{"compound": "Ge-site-doped SiGe (F-43m) with 3.7×10²⁰ Se atoms per cm³ (1.56% of that sublattice)", "system": "ordered alloy host, periodically repeated neutral impurities of -43m point symmetry, r2SCAN lattice of the dopant-free host", "method": "DFT (r2SCAN)", "remark": "not checked against measurements", "average distance from Se to its nearest neighbors [Å]": 2.557, "displacement of the Se atom from its ideal lattice site [Å]": 0.00, "average bond length of the replaced host atom before doping [Å]": 2.402}